Simulation summary

compound & symmetry & system & theory & remark & surface energy γ [J m-2] & experimental value \\
\hline
(11$\bar{2}$0) trigonal K$_{2}$PtC$_{2}$ surface & P$\bar{3}$m1 & 12.7 Å thick film & DFT (PBEsol) & - & 0.43 & - \\
(110) cubic HfFeSe surface & F$\bar{4}$3m & 8.1 Å thick film & DFT (PBE) & doubtful & 1.33 & - \\
PdAu & P4/nmm & (110) surface, 6.1 Å film & DFT (PBE) & - & 1.30 & - \\
(10$\bar{1}$0) trigonal Al$_{2}$Cu surface & P$\bar{3}$m1 & 12.3 Å thick film & EAM (force field) & - & 1.28 & - \\
orthorhombic iridium sesquiselenide (Ir$_{2}$Se$_{3}$) & Pbcn & (010)-oriented surface, 12.6 Å thick film & LAK & doubtful: it includes the strain energy of another functional's geometry & 0.94 & - \\
(100) tetragonal KAg$_{2}$AsO$_{4}$ surface & I$\bar{4}$2m & 5.9 Å thick film & DFT (PBEsol) & - & 0.30 & - \\
(010) orthorhombic SnGeO$_{4}$ surface & Pmn2$_{1}$ & 9.3 Å thick film & PBE+D3(BJ) & doubtful: it includes the strain energy of another functional's geometry & 1.25 & - \\
(110) rutile germanium oxide surface & - & 12.5 Å thick film & PET-OMAD-S (machine-learned potential) & - & 1.02 & - \\
(100) orthorhombic InGaAlSb$_{3}$ surface & Imm2 & 6.7 Å thick film & r2SCAN+SOC & doubtful: it includes the strain energy of another functional's geometry & 0.56 & - \\
(11$\bar{2}$0) rhombohedral CoNiSi$_{4}$ surface & R$\bar{3}$m & 5.7 Å thick film & WC & doubtful: it includes the strain energy of another functional's geometry & 1.89 & - \\
chalcopyrite CuInS2 & I-42d & (110) surface, 3.9 Å film & DFT (PBE) & - & 0.32 & - \\
(100) monoclinic Co$_{6}$Pd surface & C2/m & 7.8 Å thick film & MACE-MPA-0 (machine-learned potential) & - & 2.48 & - \\
(0001) omega-phase titanium surface & - & 10.4 Å thick film & DFT (PBEsol) & doubtful: it includes the strain energy of another functional's geometry & 2.64 & Ti (P63/mmc): mean surface energy = 1.7 J/m² \\
(11$\bar{2}$0) rhombohedral PbMgSeTe surface & R3m & 6.4 Å thick film & DFT (r2SCAN) & doubtful: it includes the strain energy of another functional's geometry & 0.51 & - \\
epsilon-Ti2N & P42/mnm & (001) surface, 4.5 Å film & DFT (LDA) & - & 3.16 & - \\
Ca2Ag7 & Cmcm & (001) surface, 14.3 Å film & DFT (PBE) & - & 0.73 & - \\
(010) monoclinic Ga$_{2}$AlP$_{2}$As surface & Cm & 3.9 Å thick film & revPBE+D3(BJ) & doubtful: it includes the strain energy of another functional's geometry & 0.99 & - \\
(010) monoclinic TaNbAs$_{4}$ surface & Cm & 10.1 Å thick film & MACE-MPA-0 (machine-learned potential) & - & 1.55 & - \\
(11$\bar{2}$0) high-pressure rhombohedral KO$_{3}$Cl surface & - & 11.4 Å thick film & r2SCAN+D3(BJ) & - & 0.27 & - \\
(10$\bar{1}$0) trigonal Cd$_{3}$Zn$_{3}$TeS$_{2}$Se$_{3}$ surface & P31m & 18.9 Å thick film & Stillinger-Weber (force field) & - & 0.86 & - \\
(11$\bar{2}$0) alpha-lithium metaaluminate surface & R$\bar{3}$m & 7.1 Å thick film & DFT (PBE) & - & 2.04 & - \\
rutile (titanium(IV) oxide) & - & (110)-oriented surface, 9.7 Å thick film & SevenNet-l3i5 (machine-learned potential) & - & 0.69 & TiO2 (rutile, P42/mnm): mean surface energy = 2.2 J/m² (anhydrous surface) \\
(100) tetragonal BSbO$_{4}$ surface & I$\bar{4}$ & 7.2 Å thick film & rSCAN & doubtful: it includes the strain energy of another functional's geometry & 1.27 & - \\
(11$\bar{2}$0) trigonal InBPAs surface & P3m1 & 7.4 Å thick film & DFT (r2SCAN) & doubtful: it includes the strain energy of another functional's geometry & 0.26 & - \\
(11$\bar{2}$0) trigonal InGaAsSb surface & P3m1 & 6.4 Å thick film & PET-OMat-S (machine-learned potential) & - & 0.29 & - \\
(11$\bar{2}$0) rhombohedral BeSnAs$_{2}$ surface & R3m & 3.9 Å thick film & DFT (PBE) & doubtful: it includes the strain energy of another functional's geometry & 0.53 & - \\
(100) tetragonal NiPb$_{3}$P$_{4}$ surface & I$\bar{4}$2m & 5.9 Å thick film & DFT (PBE) & - & 0.21 & - \\
Pb3SSeTe & P3m1 & (11-20) surface, 10.9 Å film & PET-OMAD-S (machine-learned potential) & - & 0.46 & - \\
(010) cotunnite-type barium difluoride surface & - & 4.1 Å thick film & DFT (PBEsol) & doubtful: it includes the strain energy of another functional's geometry & 0.43 & BaF2 (phase not stated): surface energy = 0.28 J/m² (78 K) \\
(110) CsCl-type MgRh surface & Pm$\bar{3}$m & 10.9 Å thick film & DFT (PBEsol) & - & 1.75 & - \\
(100) rutile hafnium dioxide surface & - & 7.3 Å thick film & PET-MAD-S 1.6 (machine-learned potential) & - & 1.60 & - \\
(010) monoclinic Ga$_{3}$AlN$_{3}$P surface & Cm & 6.7 Å thick film & DFT (PBEsol) & - & 0.92 & - \\